{"compound": "N on O's site in amorphous InGaZnO4", "system": "at an O site originally bonded to Ga at 1.93 Å, Zn at 1.95 Å, Ga at 1.97 Å", "method": "HISS", "remark": "a learned potential made the glass; not checked against measurements, and a related check on crystals missed; one site in one model", "V_O filling energy per ½N2 (charge 0 vacant, -1 occupied, εF at the CBM, negative if energy is released) [eV]": 0.17, "V_O filling energy per ½N2 (charge +2 vacant, -1 occupied, εF at the CBM, negative if energy is released) [eV]": 0.80}